1. the aqueous cleavage of the Si-O bond of SiF3-OSiH3 (a cluster model of SiO2) by HF2⁻, 3 further explicit waters, etchant at 1 mol/L, associative path: PBE0-D3(BJ)/SMD//B3LYP-D4 (remark: this method missed its lab check; in ωB97M-V/SMD it lies below a neighboring minimum, so is no barrier from that side) Gibbs free energy of the first transition state (Si-F bond formation and H transfer) relative to the separated reactants at 25 °C 25.5 kJ/mol, G(TS3, H transfer) − G(isolated reactants) at 25 °C -29.2 kJ/mol
2. adsorbed AlCl₃ on Al/Sc-terminated Al₃Sc(111): rev-vdW-DF2 (remark: this method missed its lab check) chemisorption or physisorption energy (negative if bound) -1.80 eV, formation energy E_f with respect to solid aluminum and gaseous HCl and H₂ -4.80 eV
3. the gas-phase reaction cyclo[CH(SiH3)CHCHCHCH] → cyclo[C(SiH3)CHCHCHCH] + H: ωB97M(2)//PBE0-D3(BJ) (remark: not checked against measurements) molar reaction enthalpy at 298 K 353.7 kJ/mol
4. O-site N dopant in a-InGaZnO₄, where the host O had one 1.91 Å bond to Zn and three bonds to In of 2.16, 2.16 and 2.29 Å: hybrid DFT (HSE06) (remark: a learned potential made the glass; not checked against measurements, and a related check on crystals missed; a single hole may be bound too weakly; one site in one model) effective correlation energy U 0.33 eV
5. bare Ru(0001), reaction HfCp(NMe2)3 → Hf(C5H5)(NMe2)2* + NMe2* (HfCp(NMe2)3 = (cyclopentadienyl)tris(dimethylamido)hafnium) at a full inhibitor layer of (dimethylamino)trimethylsilane (bound by SiMe3(NMe2) → SiC5H14N* + ½ H2; 1.9 per nm²), 1.57 nm² cell, gas at 10 Pa: transition-state theory on rev-vdW-DF2//r²SCAN+rVV10 (remark: not checked against measurements; from a constrained structure, not a true saddle; the inhibitors move aside, over an unknown barrier; the product can fall back, so it assumes a further step that takes 1 s; with estimated vibrations) log10 of the site-normalised net rate (s⁻¹) at 150 °C, parallel reactions not considered -31.1, log10 of the site-normalised net rate (s⁻¹) at 250 °C, parallel reactions not considered -29.1, log10 of the site-normalised net rate (s⁻¹) at 350 °C, parallel reactions not considered -27.7
6. non-crystalline In–Ga–Zn oxide with [In]:[Ga]:[Zn] = 1:1:2, O atom (bonded to 1 In, 1 Ga and 1 Zn at 1.84 to 2.08 Å), no defects, quench #4: LAK on r²SCAN geometries (remark: such values missed their lab check; a learned potential made the glass) ¹⁷O quadrupole coupling constant (C_Q) 3.71 MHz
7. aluminum in Fm-3m, cleavage through a sheet of Zr on Al sites in the (111) plane, Zr areal density 3.63 nm⁻², i.e. 1 per 4 in-plane primitive cells, uncharged cell, interlayer spacing 2.30 Å at the cut: RPBE on rescaled r²SCAN geometries (remark: not checked against measurements) relaxed W_sep (total for the two surfaces) 1.662 J m-2
8. bare copper(111), reaction OctSH → C8H17S* + H* (by S-H scission; OctSH = 1-octanethiol), surface cell area 1.48 nm²: rev-vdW-DF2//r²SCAN+rVV10 (remark: r2SCAN+rVV10 missed its lab check on barriers) transition-state energy relative to the adsorbed state 0.55 eV, saddle-point energy relative to the isolated reactants -0.74 eV
9. alpha-alumina, Rh on the Al site, spin-polarized, total moment 2 μB at charge state -2 and 1 μB at charge state -3: DD-r²SCAN (remark: one charge is never the lowest (negative U)) ΔQ (-2/-3) 7.56 amu^½ Å, max. atomic displacement, -2/-3 0.93 Å
10. SiI₃CH₂CHCH₂ on Si-terminated CoSi₂(111): rev-vdW-DF2 ΔZPE of adsorption 0.01 eV, Bader net charge Q_ads -0.64 e, adsorption-induced work function change at a coverage of one adsorbate per 1.12 nm² -0.38 eV, ω_max of the adsorbate (harmonic) 3010 1/cm
11. amorphous In-Ga-Zn oxide (In:Ga:Zn = 3:2:1), O atom (bonded to 4 In; 3.88 Å from the defect) at an O vacancy holding one H (charge -1; as H on metal; the missing O was bonded to 2 In and 2 Ga; nearest metals Ga at 2.0 Å, In at 2.1 Å, In at 2.2 Å, Ga at 2.2 Å and In at 3.5 Å): DFT (r2SCAN) (remark: not checked against measurements; a learned potential made the glass; metals trap two of the electrons, and in HSE06 such forms are almost never as stable as charge +1; without the cell's charged background, about 0.2 eV higher per unit of positive charge; with the core hole its sign may differ) initial-state O 1s core-level binding energy shift relative to the O average in the defect-free film -0.37 eV, ΔE_B(O 1s, initial state) with respect to the same site in the defect-free cell 0.08 eV
12. SiClI₃(ads) → SiI₃(ads) + Cl(ads) on Si-terminated tetragonal MoSi₂(112): harmonic transition-state theory on r²SCAN+rVV10//rev-vdW-DF2 (remark: the same calculation in rev-vdW-DF2 missed its lab check on barriers; an adsorbate has partly split; the barrier may be far too high, as the path may not begin at the reactant's lowest pose; DFT didn't follow the whole path; an earlier saddle may be higher) log10 k_f(200 °C) in s⁻¹ 2.0, log10 k_f(300 °C) in s⁻¹ 3.7, log10 k_f(400 °C) in s⁻¹ 5.0
13. AlPt in P2₁3, Pt-Al divacancy: DFT (r2SCAN) (remark: not checked against measurements) pairing energy for Al vacancy and Pt vacancy (energy cost of separating the pair) 0.31 eV
14. titanium monosilicide in Pnma, interstitial B (Bᵢ) diffusion, B₂H₆/H₂ atmosphere with 1 bar of each gas, along the fastest direction [010], extrapolated from the dilute regime assuming no compound forms: r²SCAN+rVV10 + harmonic transition-state theory on rescaled r²SCAN geometries and vibrations (remark: not checked against measurements; beyond the dilute limit, so only a formal value) log10 P (permeability in atoms/m/s, T = 800 °C) 13.2
15. gaseous BH(NH2)2⁺, doublet, cation of: diaminoborane: ωB97X-D3(BJ) Hirshfeld atomic charge of B 0.27 e, Hirshfeld partial charge on the terminal hydrogen bound to the central boron -0.01 e, net Hirshfeld charge per NH₂ group 0.37 e, Hirshfeld spin population on the B atom -0.03, integrated spin density on the monoatomic H ligand of the central B (Hirshfeld partitioning) 0.00, ρ_spin(Hirshfeld) per NH₂ ligand 0.52
16. non-crystalline In–Ga–Zn oxide with [In]:[Ga]:[Zn] = 5:1:6, Zn atom (bonded to 5 O; 3.00 Å from the defect) at interstitial H (charge -1; as H on metal; nearest metals Zn at 1.6 Å, In at 2.0 Å, Zn at 3.0 Å, Ga at 3.1 Å and Zn at 3.2 Å): LAK on r²SCAN geometries (remark: such values missed their lab check; a learned potential made the glass; usually not the lowest form at this charge) C_Q(⁶⁷Zn) -12.9 MHz
17. bare molybdenum(110), reaction AlMe2(OiPr) → AlMe2* + OiPr* (AlMe2(OiPr) = isopropoxodimethylaluminium), surface cell area 1.12 nm²: optB88-vdW//r²SCAN+rVV10 (remark: not checked against measurements; other bonds change too) ΔE_rxn (separated reactants → adsorbed products) -2.47 eV
18. amorphous In-Ga-Zn oxide (In:Ga:Zn = 1:3:6), O atom (bonded to 1 In and 2 Zn; to 1 In and 3 Zn without the defect; 3.45 Å from the defect) at interstitial H (charge -1; as H on metal; nearest metals Zn at 1.7 Å, In at 1.8 Å, In at 2.7 Å, Zn at 3.3 Å and In at 3.4 Å): DFT (r2SCAN) (remark: such values missed their lab check; a learned potential made the glass; usually not the lowest form at this charge) ¹⁷O quadrupole coupling constant (C_Q) 4.75 MHz, EFG asymmetry parameter η 0.50
19. non-crystalline In–Ga–Zn oxide with [In]:[Ga]:[Zn] = 1:1:4, In atom (with a share of the trapped electrons; neighbours O at 2.07, 2.15 and 2.42 Å; nearest metal Zn at 2.80 Å; 2.72 Å from the defect) at interstitial H (charge -1; as a hydroxyl; nearest metals Zn at 2.5 Å, Zn at 2.6 Å, In at 2.7 Å, In at 2.8 Å and Zn at 2.9 Å): HSE06 on r²SCAN geometries (remark: such values missed their lab check, which had only other elements; a learned potential made the glass; it may ionize in a larger cell; metals trap two of the electrons, and in HSE06 such forms are almost never as stable as charge +1) ¹¹⁵In NMR quadrupolar coupling parameter C_Q -461 MHz, EFG asymmetry parameter η 0.58
20. alpha-quartz SiO2 in P3221, F on O's site next to P on Si's site, charge -1, spin 1/2, about C1 symmetry, nucleus: O with 2 Si at 1.60 to 1.67 Å, 3.69 Å from the atom with the most spin: r²SCAN on HSE06 geometries (remark: this charge is never the stable one) ¹⁷O NQCC -4.59 MHz, ∫(ρ↑ − ρ↓) dV over the atom's Voronoi cell 0.035 electrons
21. the gas-phase dissociative ionization e⁻ + BHMe → BMe⁺ + H + 2 e⁻: B2GP-PLYP-D3(BJ)//ωB97X-D3(BJ) (remark: not checked against measurements) thermochemical threshold at 0 K 11.81 eV
22. Ge–Ge scission by F⁻ in aqueous media (germanium modeled as the GeHF₂–GeH₃ cluster), associative attack at 1 molar etchant, with 3 more water molecules included explicitly: ωB97M-V/C-PCM//B3LYP-D4 (remark: this method missed its lab check; B3LYP-D4 and ωB97M-V disagree, so the saddle may be misplaced; ωB97M-V's barriers for Ge and SiGe are far above those from measured etch rates) overall free-energy barrier ΔG‡ (25 °C, largest climb from the reactants or any earlier minimum) 112.0 kJ/mol, base-10 logarithm of the per-bond Eyring rate in s⁻¹ at 25 °C and an etchant concentration of 1 mol L⁻¹ -6.8
23. decomposition of surface-bound SiHOH to surface-bound SiOH and hydrogen adatom on W(110): RPBE//rev-vdW-DF2 activation energy from the adsorbed reactant 0.04 eV
24. isolated neutral N–I atom pair, lowest unrestricted SCF solution located: scalar-relativistic r²SCAN ⟨S²⟩ at 1.1 Å 2.01, ⟨S²⟩ at 1.2 Å 2.01, ⟨S²⟩ at 1.3 Å 2.01, ⟨S²⟩ at 1.4 Å 2.01, ⟨S²⟩ at 1.5 Å 2.01, ⟨S²⟩ at 1.6 Å 2.02
25. stepped 4H-SiC(0001) surface with bilayer steps, H-terminated except at the reaction site, reaction C2H2(g) → C2H2* (addition to dangling bonds; one C atom bonds to each site) at an atom of a step's edge and the lower terrace's nearest (bare C and bare Si), 2.62 nm² supercell: rev-vdW-DF2//r²SCAN+rVV10 (remark: not checked against measurements) reaction energy relative to the separated reactants -4.84 eV
26. splitting of Ti(NH₂)Cl₄* into TiCl₄* + NH₂* on the mixed nitrogen/titanium-terminated TiN(100) surface: harmonic transition-state theory on r²SCAN+rVV10//rev-vdW-DF2 (remark: the same calculation in rev-vdW-DF2 missed its lab check on barriers) log10 k_f(200 °C) in s⁻¹ 0.2, log10 k_f(300 °C) in s⁻¹ 2.4, log10 k_f(400 °C) in s⁻¹ 3.9, 300 °C reverse rate constant per site at unit coverages, log10(k/s⁻¹) 1.5
27. gaseous Mo(CH3O)Cl3: ωB97M-V//ωB97X-D3(BJ) ground-state spin multiplicity 3
28. fluorite calcium fluoride, P on the Ca site: hybrid DFT (HSE06) (remark: this charge state isn't settled) r_min(P–F), charge state q = -1 2.02 Å, P off-site displacement, q = -1 1.17 Å, r_min(P–F), charge state q = -2 1.78 Å, P off-site displacement, q = -2 1.07 Å, r_min(P–Ca), charge state q = -4 2.61 Å, P off-site displacement, q = -4 1.39 Å
29. β-Si₃N₄ (0001) slab with 6.0 surface NH₂ and 6.0 surface NH per square nanometer, etch step (*N)2(*NH)Si(NH2) + COF2(g) → (*N)2(*NH)SiF + NH2(COF)(g) (COF2 replacing NH2), 1.50 nm² supercell: r²SCAN+rVV10 zero-point correction to the activation barrier from the adsorbed state -0.04 eV, ZPVE correction to the saddle-point energy relative to isolated reactants 0.04 eV, zero-point correction to the adsorption energy before reaction 0.08 eV, ZPE correction to the reaction energy (separated reactants → separated products) 0.01 eV
30. gaseous NO3, name: the neutral radical of the nitrato ligand: binary-encounter-Bethe (BEB) theory on Hartree-Fock orbitals with an ωB97M-V threshold (remark: not checked against measurements; its ionization threshold is unsure) total electron-impact ionization cross section Q_ion(200 eV) 4.39 Å², total electron-impact ionization cross section Q_ion(500 eV) 2.87 Å², total electron-impact ionization cross section Q_ion(1000 eV) 1.82 Å²
31. (0001) face of bare cobalt, ordered monolayer of the amine C8H19N (R-NH2 → RNH2*, R = octyl): optB88-vdW on rev-vdW-DF2 geometries (remark: not checked against measurements; a small difference, which magnifies errors) differential reaction energy per molecule from 3.81 to 4.76 molecules/nm² (negative = favorable) -1.5 eV, differential reaction energy per molecule from 4.76 to 5.44 molecules/nm² (negative = favorable) -1.1 eV
32. otherwise H-saturated Si(001)(2×1), reaction H2O(g) → OH* + H* (dissociative adsorption) at the two atoms of one dimer (bare Si and bare Si), 2.36 nm² supercell: HSE06-D3(BJ)//r²SCAN+rVV10 (remark: r2SCAN+rVV10 missed its lab check on barriers) forward reaction barrier from the adsorbed state 0.29 eV, energy of the transition state above the separated reactants -0.46 eV, reverse activation energy 2.19 eV